With RPBE on rescaled r2SCAN geometries, we obtain for an unsupported (10-10) film with a thickness of 1.27 nm, made of hexagonal Ti (P6₃/mmc, no. 194) (10-atomic-layer slab, Ti-terminated on both sides with an unrelaxed first interlayer spacing of 0.85 Å) (remark: this method missed its lab check on elements' work functions) a work function of 3.75 eV. With RPBE on rescaled r2SCAN geometries, we obtain for the Ti_Rh-O_i pair in cubic Rh (Fm-3m, no. 225) (108-atom host supercell) (remark: not checked against measurements; the interaction reaches far, so further shells and periodic images may matter; only an order of magnitude, with no vibrational entropy) a log10 of the equilibrium pairing constant (the pairs' concentration over the product of the lone atoms', all per host atom, in dilute solution at 100 °C) of 11.4 and a log10 of the equilibrium pairing constant (the pairs' concentration over the product of the lone atoms', all per host atom, in dilute solution at 400 °C) of 6.6. Calculations on the Ca_Ga-Si_Ga associate in hexagonal GaN (charge 0, C1 symmetry, local vibrational mode: the 2nd highest of 9, mainly a stretch of N-Si) with r²SCAN yield a harmonic wavenumber of 793 cm-1, a harmonic wavenumber (³⁰Si in place of ²⁸Si at the defect's Si) of 788 cm-1 and a harmonic wavenumber (¹⁵N in place of ¹⁴N at an N 1.78 Å from the defect's Si) of 777 cm-1. Calculations on the recoil ejection of Hf from the surface of initially bare amorphous HfO2, then modified (O replaced by 2 Cl: 0.8 per nm²) (kick along the outward normal to the Hf atom, which has 5 Hf-O and 1 Hf-Cl bonds to the surface and lies 1.50 Å below the highest atom, 1.19 nm² cell at 0 K) with RPBE on r2SCAN geometries (remark: not checked against measurements; a learned potential made the glass) yield a frozen-atom removal energy (to take neutral Hf far away with every atom frozen) of 21.83 eV. Calculations on a Sb atom (in C6H18ClInSbSi2; bonded to 2 Si and In) of the adsorbed product of the step O-InCl2* + Sb(SiMe3)3 → O-InCl(Sb(SiMe3)2)* + SiMe3Cl (earlier: InCl3 monomer binds at O-H and loses Cl as HCl) on low-cristobalite SiO₂ (101) facet terminated by single silanols at 4.9/nm² (coverage 0.61 × 10¹⁴ cm⁻²) with PBEsol ΔSCF on r2SCAN+rVV10 geometries (remark: its lab check passed, but had no case like this; its calibration, in a metal, may not carry over; the product may have lower forms; less sure, as electrons probably drifted into a level that the hole pulls down) yield a core-level Sb 3d5/2 binding energy (from the vacuum level of the adsorbate-free surface, calibrated to one measured line) of 533.68 eV. Calculations on Ir on In's site in bixbyite In2O3 (Ia-3) (charge +3, spin 3/2, on the In site with 6 O at a mean 2.18 Å, about S6 symmetry, nucleus: In with 6 O at 2.16 to 2.24 Å, 5.08 Å from the atom with the most spin, mean of 6 alike) with DD-PBE0 on HSE06 geometries (remark: the isotropic part lacks core polarization) yield an isotropic ¹¹⁵In hyperfine coupling a of -3.85 MHz and an axial ¹¹⁵In hyperfine coupling b (A∥ = a + 2b) of 0.10 MHz. With transition-state theory on r2SCAN+rVV10, we obtain for a stepped Cu(100) surface with a single Sn adatom at a close-packed step (remark: this method missed its lab check on barriers) a rate per path of descending the step by a hop (25 °C) of 0.0016 s⁻¹, a rate per path of descending the step by a hop (100 °C) of 1.8 s⁻¹, a rate per path of descending the step by a hop (250 °C) of 5400 s⁻¹ and a rate per path of descending the step by a hop (400 °C) of 450000 s⁻¹. With r2SCAN+rVV10, we obtain for a short-circuited Rh(111)/Hf₀.₅Zr₀.₅O₂(111)/Rh(111) capacitor with the film in the ferroelectric Pca2_1 phase (6 cation planes thick, ordered alloy, fcc Rh strained to fit the film, abrupt single-domain model, polarization counted from cubic fluorite, with 1/2 O removed for each outermost cation at its top interface, polarized toward the top interface, at the interface that the polarization points toward) (remark: not checked against measurements) a distance from the film's outermost cations to the electrode's first plane of 2.39 Å, a buckling of the electrode's first plane of 0.27 Å, a Bader charge of the nearer half of the electrode of -4.69 e/nm², a mean Bader charge of the film's outermost O of -1.28 e and a greatest height of the film's O beyond its outermost cations of 0.38 Å.